{"formula": "amorphous Ga-Zn mixed oxide with a molar Ga-to-Zn ratio of 5:1", "case": "O atom (bonded to 3 Ga; to 4 Ga without the defect; 2.48 Å from the defect) at interstitial H (charge -1; as a hydroxyl; nearest metals Ga at 2.5 Å, Ga at 2.6 Å, Ga at 2.6 Å, Ga at 2.7 Å and Ga at 2.8 Å)", "xc": "HSE06 on r2SCAN geometries", "remark": "such values missed their lab check; a learned potential made the glass; metals trap two of the electrons, and in HSE06 such forms are almost never as stable as charge +1", "¹⁷O NMR quadrupolar coupling parameter C_Q [MHz]": 5.21}
{"formula": "InGaZnO₄ (amorphous)", "case": "O atom (bonded to 1 In, 1 Ga and 1 Zn; to 2 In, 1 Ga and 1 Zn without the defect; 2.64 Å from the defect) at an O vacancy holding one H (charge +1; as H on metal; the missing O was bonded to 2 In and 1 Zn; nearest metals In at 2.0 Å, In at 2.2 Å, Zn at 2.6 Å, Ga at 3.4 Å and Ga at 3.6 Å)", "xc": "LAK on r2SCAN geometries", "remark": "such values missed their lab check; a learned potential made the glass; includes a lasting rearrangement of the glass", "¹⁷O NMR quadrupolar coupling parameter C_Q [MHz]": 3.64}
{"formula": "amorphous InGaZnO_x (In/Ga/Zn molar ratio 2/2/1)", "case": "O atom (bonded to 1 In and 2 Ga at 1.82 to 2.24 Å), defect-free, melt-quenched sample 2", "xc": "HSE06 on r2SCAN geometries", "remark": "such values missed their lab check; a learned potential made the glass", "¹⁷O NMR quadrupolar coupling parameter C_Q [MHz]": 4.69}
{"formula": "amorphous InGaZnO_x (In/Ga/Zn molar ratio 1/3/2)", "case": "O atom (bonded to 1 Ga and 2 Zn; 3.30 Å from the defect) at interstitial H (charge -1; as H on metal; nearest metals Zn at 1.7 Å, Zn at 1.7 Å, Zn at 2.4 Å, Zn at 3.1 Å and In at 3.1 Å)", "xc": "LAK on r2SCAN geometries", "remark": "such values missed their lab check; a learned potential made the glass; usually not the lowest form at this charge", "¹⁷O NMR quadrupolar coupling parameter C_Q [MHz]": 4.94}
{"formula": "amorphous In2O3", "case": "O atom (bonded to 4 In at 2.13 to 2.31 Å), defect-free, quenched sample 4", "xc": "r²SCAN", "remark": "such values missed their lab check; a learned potential made the glass", "¹⁷O NMR quadrupolar coupling parameter C_Q [MHz]": 1.95, "electric field gradient asymmetry parameter": 0.83}
{"formula": "amorphous In-Ga mixed oxide with a molar In-to-Ga ratio of 3:1", "case": "O atom (bonded to 3 In; 1.68 Å from the defect) at interstitial H (charge +1; as a hydroxyl; nearest metals Ga at 2.3 Å, In at 2.6 Å, In at 2.8 Å, In at 3.0 Å and In at 3.0 Å)", "xc": "HSE06 on r2SCAN geometries", "remark": "such values missed their lab check; a learned potential made the glass", "¹⁷O NMR quadrupolar coupling parameter C_Q [MHz]": 2.87}
{"formula": "amorphous In-Ga mixed oxide with a molar In-to-Ga ratio of 2:1", "case": "O atom (bonded to 3 In and 1 Ga; 3.76 Å from the defect) at an O vacancy (charge +2; the missing O was bonded to 1 In and 2 Ga; nearest metals Ga at 2.1 Å, In at 2.4 Å, Ga at 2.6 Å, In at 3.3 Å and In at 3.3 Å)", "xc": "r²SCAN", "remark": "such values missed their lab check; a learned potential made the glass", "¹⁷O NMR quadrupolar coupling parameter C_Q [MHz]": -1.89, "electric field gradient asymmetry parameter": 0.49}
{"formula": "amorphous In-Zn mixed oxide with a molar In-to-Zn ratio of 1:3", "case": "O atom (bonded to 4 Zn; to 1 In and 3 Zn without the defect; 3.52 Å from the defect) at an O vacancy (charge +2; the missing O was bonded to 2 In and 2 Zn; nearest metals In at 2.1 Å, Zn at 2.6 Å, Zn at 2.6 Å, In at 2.7 Å and Zn at 3.2 Å)", "xc": "LAK on r2SCAN geometries", "remark": "such values missed their lab check; a learned potential made the glass; includes a lasting rearrangement of the glass", "¹⁷O NMR quadrupolar coupling parameter C_Q [MHz]": -2.38}
{"formula": "amorphous InGaZnO_x (In/Ga/Zn molar ratio 2/1/2)", "case": "O atom (bonded to 2 Ga and 1 Zn; 2.95 Å from the defect) at an O vacancy (charge 0; the missing O was bonded to 2 Ga and 1 Zn; nearest metals Ga at 1.4 Å, Ga at 1.7 Å, Zn at 2.0 Å, Zn at 3.0 Å and In at 3.2 Å)", "xc": "HSE06 on r2SCAN geometries", "remark": "such values missed their lab check; a learned potential made the glass", "¹⁷O NMR quadrupolar coupling parameter C_Q [MHz]": 4.10}
{"formula": "Ga₂O₃ (amorphous)", "case": "O atom (bonded to 3 Ga; 2.93 Å from the defect) at an O vacancy holding one H (charge +1; as H on metal; the missing O was bonded to 3 Ga; nearest metals Ga at 1.8 Å, Ga at 2.0 Å, Ga at 2.3 Å, Ga at 3.1 Å and Ga at 3.2 Å)", "xc": "r²SCAN", "remark": "such values missed their lab check; a learned potential made the glass", "¹⁷O NMR quadrupolar coupling parameter C_Q [MHz]": 6.29, "electric field gradient asymmetry parameter": 0.52}
{"formula": "amorphous InGaZnO_x (In/Ga/Zn molar ratio 3/1/2)", "case": "O atom (bonded to 1 Ga and 3 Zn; to 1 Ga and 2 Zn without the defect; 2.82 Å from the defect) at an O vacancy holding two H (charge 0; as two H on metals; the missing O was bonded to 2 In, 1 Ga and 1 Zn; nearest metals In at 2.1 Å, In at 2.1 Å, Ga at 2.3 Å, Zn at 2.8 Å and Ga at 3.3 Å)", "xc": "HSE06 on r2SCAN geometries", "remark": "such values missed their lab check; a learned potential made the glass; includes a lasting rearrangement of the glass", "¹⁷O NMR quadrupolar coupling parameter C_Q [MHz]": 3.26}
{"formula": "amorphous InGaZnO_x (In/Ga/Zn molar ratio 1/2/1)", "case": "O atom (bonded to 1 In and 2 Ga; 3.72 Å from the defect) at an O vacancy holding one H (charge +1; as H on metal; the missing O was bonded to 1 In and 2 Ga; nearest metals Ga at 1.9 Å, In at 2.0 Å, Ga at 2.9 Å, In at 3.1 Å and Zn at 3.3 Å)", "xc": "r²SCAN", "remark": "such values missed their lab check; a learned potential made the glass; includes a lasting rearrangement of the glass", "¹⁷O NMR quadrupolar coupling parameter C_Q [MHz]": 6.09, "electric field gradient asymmetry parameter": 0.26}
{"formula": "amorphous In-Ga-Zn oxide (In:Ga:Zn = 10:1:1)", "case": "O atom (bonded to 4 In; 3.56 Å from the defect) at an O vacancy (charge +2; the missing O was bonded to 3 In; nearest metals In at 2.4 Å, In at 2.6 Å, In at 2.9 Å, In at 2.9 Å and Zn at 3.2 Å)", "xc": "r²SCAN", "remark": "such values missed their lab check; a learned potential made the glass", "¹⁷O NMR quadrupolar coupling parameter C_Q [MHz]": 1.82, "electric field gradient asymmetry parameter": 0.44}
{"formula": "amorphous In-Ga-Zn oxide (In:Ga:Zn = 2:1:1)", "case": "O atom (bonded to 3 In and 1 Ga at 1.92 to 2.28 Å), defect-free, quenched sample 2", "xc": "r2SCAN with semicore states", "remark": "such values missed their lab check; a learned potential made the glass", "¹⁷O NMR quadrupolar coupling parameter C_Q [MHz]": -1.66}
{"formula": "amorphous InGaZnO_x (In/Ga/Zn molar ratio 3/1/1)", "case": "O atom (of a hydroxyl; neighbours Zn at 1.95 Å (which has 4 O), Zn at 2.03 Å (4 O), In at 2.18 Å (5 O); H at 0.969 Å; 0.97 Å from the defect) at interstitial H (charge -1; as a hydroxyl; nearest metals Zn at 2.3 Å, Zn at 2.5 Å, In at 2.5 Å, In at 2.8 Å and Ga at 3.0 Å)", "xc": "LAK on r2SCAN geometries", "remark": "such values missed their lab check; a learned potential made the glass; metals trap two of the electrons, and in HSE06 such forms are almost never as stable as charge +1; includes a lasting rearrangement of the glass", "¹⁷O NMR quadrupolar coupling parameter C_Q [MHz]": -6.58, "electric field gradient asymmetry parameter": 0.13}